elemental ruthenium [Fm-3m], germanium on a ruthenium site at a coherent twin boundary (CTB) on (111)
functional: r2SCAN
Bader charge of Ge (on the site nearest the fault plane): 0.16 e
distance from Ge to its nearest atom (on the site nearest the fault plane): 2.681 Å
Bader charge of Ge (far from the fault): 0.13 e
distance from Ge to its nearest atom (far from the fault): 2.722 Å
relaxation volume (far from the fault): 1.3 Å³